Calculated properties

At the PBEsol level, Ti₂NbHfC₄ (space group Cmmm) shows an elastic Debye temperature of 746.3 K.

According to r2SCAN, GaIn₂Ir₃Fe₃Ti₃ (space group Imm2) has a highest zone-centre vibration of the computed cell of 294.0 cm⁻¹ and an energy of mixing from TiFeIrGa and TiFeIrIn in the F-43m structure of 7.832 meV/atom.

At the LDA level, GePb₃C₃Sn (space group R3m) shows a density of states within about 0.2 eV of the Fermi level of 0.413 states/eV per atom.

According to PBEsol, Al₃Cd₂Sr (space group P6/mmm) has a bulk modulus of 55 GPa.